Simulation summary

Formula, Space group, Case, Theory, Remark, Result
MgTlO6Br, P312, -, vdW-DF-cx, -, computed Eg 0.00 eV
HgZn7S6Te2, P3m1, "biaxial ε∥ = +1%, (0001) plane", TPSSh, -, computed Eg^dir 0.862 eV
Ti2N2S, I4/mmm, -, GGA-PBEsol, -, ΔHf -1.39 eV/atom
Al2TeSe, R3m, -, PBEsol+D3, -, frequency of the lowest Γ-point optical mode (negative values denote imaginary frequencies) 54.47 1/cm
ScW2Al4, I4/mmm, -, GGA-PBEsol, -, intrinsic resistivity at 300 K 19.6 μΩ cm
Ba4H4At3Cl, I4mm, -, SCAN+rVV10, -, ΔHf -1.52 eV/atom
ScGeS, P4/nmm, -, GGA-PBEsol, -, bulk modulus K 94 GPa
RbFeO6Cl, P312, -, MACE-MPA-0 (machine-learned potential), -, frequency of the lowest Γ-point optical mode (negative values denote imaginary frequencies) 52.93 1/cm
AgAlGeS4, I-4, -, TM, -, mean atomic volume 21.4 Å³/atom
TiCuAl4, P3m1, -, r²SCAN, -, "phonon contribution to the basal-plane electrical resistivity at 300 K 27.78 μΩ cm; ρc (phonon-limited, 300 K) 88.28 μΩ cm; electron-phonon coupling constant λ 1.054; electronic mean free path at T = 300 K 3.690 nm"
CrAl, Pm-3m, -, r²SCAN, not the ground state, magnetic moment per atom 1.43 μB per atom
Ba2Zn3S5, Cmmm, -, r²SCAN, without LO-TO splitting, top zone-centre optical mode 346 1/cm
Ga2Al5InN8, Pm, -, optB86b-vdW, -, hole conductivity effective mass (directional harmonic mean) 0.715 m0
TaTi3C2Si2, Pmm2, -, GGA-PBEsol, -, frequency of the lowest Γ-point optical mode (negative values denote imaginary frequencies) 64.21 1/cm
PtAu3, C2/m, "biaxial ε∥ = +2.4%, (001) plane", HISS+SOC, -, ⟨vF⟩ 9.499 10⁵ m/s; energy relative to the unstrained structure 6.851 meV/atom; mean biaxial stress (tension positive) 2.647 GPa
Ba2MgSeO6, Fm-3m, -, MACE-MPA-0+D3(BJ) (machine-learned potential), -, frequency of the lowest Γ-point optical mode (negative values denote imaginary frequencies) 132.2 1/cm